{"compound": "fcc Au (110) deposited on tetragonal Ag4SiO4 (111)", "method": "r²SCAN+rVV10", "remark": "this method failed a lab check: work of separation", "work of separation [J/m²]": 1.44}
{"compound": "tetragonal Cs2HgO2 (101) deposited on cubic Mg2Ge (111), lattice match 2", "method": "r²SCAN+rVV10", "work of separation [J/m²]": 0.799, "shortest distance across [Å]": 1.96, "interface dipole [eV]": -2.45}
{"compound": "orthorhombic Gd3GaO6 (110) deposited on cubic Y2O3 (110)", "method": "r²SCAN+rVV10", "work of separation [J/m²]": 1.77, "shortest distance across [Å]": 1.93, "interface dipole [eV]": 0.372}
{"compound": "orthorhombic LaYO3 (100) deposited on cubic ScNiSb (110), lattice match 2", "method": "r²SCAN+rVV10", "work of separation [J/m²]": 2.02, "shortest distance across [Å]": 1.96, "interface dipole [eV]": -1.09}
{"compound": "Ni(111) on N-ended MoN(11−20) (δ-MoN structure)", "method": "r²SCAN+rVV10", "work of separation [J/m²]": 2.39, "work of adhesion (at most twice the metal's surface energy) [J/m²]": 2.39, "contact angle [degrees]": 91.9, "spacing [Å]": 0.936}
{"compound": "fcc Pt (111) deposited on rhombohedral LiCoO2 (0001)", "method": "r²SCAN+rVV10", "remark": "this method failed a lab check: work of separation", "work of separation [J/m²]": 1.22}
{"compound": "RuAl (110) bonded to Sr-terminated orthorhombic perovskite-structured SrHfO3 (101)", "method": "r²SCAN+rVV10", "remark": "this method failed a lab check: a work of adhesion's change between two substrates", "work of separation [J/m²]": 1.11, "work of adhesion (at most twice the metal's surface energy) [J/m²]": 1.11, "contact angle [degrees]": 126}
{"compound": "tetragonal MgF2 (100) deposited on cubic TbNiSb (110), lattice match 2", "method": "r²SCAN+rVV10", "work of separation [J/m²]": 0.655, "shortest distance across [Å]": 2.39, "interface dipole [eV]": 0.0475}